When the reaction O-[C2H6ClSi]* + Hf(NMe2)4 → O-Hf(NMe2)3* + [C2H6ClSi]NMe2 (Hf(NMe2)4 = tetrakis(dimethylamido)hafnium) at a full inhibitor layer of dichlorodimethylsilane (bound by SiMe2Cl2 + H* → SiC2H6Cl* + HCl; 2.8 per nm²), less one molecule per cell, on a-SiO₂ slab with 4.1 surface OH per nm² (1.45 nm² cell) is calculated with r2SCAN+rVV10 (remark: not checked against measurements; from a constrained structure, not a true saddle; one patch of a glass that a learned potential made; the slab has a lower form; the true top may be higher), the apparent barrier (transition state vs. separated reactants) is -0.10 eV and the activation barrier from the adsorbed state is 0.71 eV.